DFT results

ZrSi₂ (zirconium silicide) (Cmcm), Os dissolved, chemical-potential range limited by precipitation of the pure elements or by vacancies forming spontaneously, without other compounds as competing phases by DFT-r2SCAN (remark: this method missed its lab check; this route is in doubt) => Zr-rich equilibrium activation enthalpy of diffusion via V_Zr, with its most stable site as the zero of energy 10.03 eV, equilibrium activation energy Q for diffusion via Zr vacancies in the Si-rich limit, measured from its lowest-energy site 6.86 eV
ZrC (Fm-3m), dissolved Rh, rich limits set by the pure elements or spontaneous vacancies, ignoring other compounds by PBEsol on r2SCAN geometries (remark: the same calculation in r2SCAN missed its lab check; this route is in doubt) => Zr-rich equilibrium activation enthalpy of diffusion via V_Zr, with its most stable site as the zero of energy 10.85 eV, equilibrium activation energy Q for diffusion via Zr vacancies in the C-rich limit, measured from its lowest-energy site 9.74 eV